Calculated properties

1. amorphous HfO2 surface with an OH density of 6.7 nm⁻², HfCl4 adsorbed on a full inhibitor layer of trichloro(propyl)silane (bound by Si(nPr)Cl3 + H* → SiC3H7Cl2* + HCl; 2.5 per nm²), less one molecule per cell,, surface cell area 1.19 nm²: optB88-vdW//r²SCAN+rVV10 (remark: not checked against measurements; one patch of a glass that a learned potential made) energy change on adsorption of the intact molecule (negative if bound) -1.80 eV
2. bare TiN(100), diethylzinc adsorbed on a full inhibitor layer of butanethiol (bound by BuSH → C4H9S* + ½ H2; 5.6 per nm²), 1.78 nm² cell: rev-vdW-DF2//r²SCAN+rVV10 (remark: not checked against measurements; its electronic state is in doubt; the reference layer relaxed to a lower form) energy change on adsorption of the intact molecule (negative if bound) -0.32 eV
3. amorphous SiO2 with 4.1 Si-CH3 groups/nm², tetrakis(ethylmethylamido)hafnium adsorbed, surface cell area 1.45 nm²: rev-vdW-DF2//r²SCAN+rVV10 (remark: not checked against measurements; one patch of a glass that a learned potential made; the slab may have a lower form) energy change on adsorption of the intact molecule (negative if bound) -0.78 eV
4. bare Ru(0001), trihydrido(trimethylamine)aluminium adsorbed on a full inhibitor layer of (dimethylamino)trimethylsilane (bound by SiMe3(NMe2) → SiC5H14N* + ½ H2; 1.9 per nm²), 1.57 nm² cell: r²SCAN+rVV10 (remark: not checked against measurements; it binds more strongly between the inhibitors) energy change on adsorption of the intact molecule (negative if bound) -0.44 eV